First-principles data

C3 Nb1 Ta2(1 0 0) surface (space group C2/m, no. 12), film thickness 20.0 Å by optB88-vdW => electronic density of states near the Fermi level (within about 0.2 eV) 0.278 states/eV per atom